Calculated properties

OFR2 predicts that triclinic Ru₂P₂SeS (P-1) (P-1-ordered, unlike-pair fraction 64%) (remark: doubtful: it includes the strain energy of another functional's geometry) has an energy per atom referenced to the P-1-ordered phase with 36% unlike pairs of 2.543 meV/atom.